A Zn atom (neighbours O at 1.96, 2.05, 2.06 and 2.07 Å; nearest metal In at 3.10 Å; 2.22 Å from the defect) at an O vacancy with one H 2.5 Å away (charge 0; as H on metal; the missing O was bonded to 1 In, 1 Ga and 1 Zn; the metals nearest to the vacant site are In at 2.0 Å, Zn at 2.2 Å, In at 2.6 Å, Ga at 3.1 Å and Zn at 3.1 Å) in a-InGaZnO4 at a low density of 5.24 g/cm³ was studied in LAK on r²SCAN geometries (remark: not checked against measurements; a learned potential made the glass; the isotropic part lacks core polarization; this form is never the stable one in HSE06), where its isotropic ⁶⁷Zn hyperfine coupling equals 16.3 MHz, its principal ⁶⁷Zn hyperfine value (smallest in size) equals 10.7 MHz, its principal ⁶⁷Zn hyperfine value (middle in size) equals 11.4 MHz and its principal ⁶⁷Zn hyperfine value (largest in size) equals 26.7 MHz.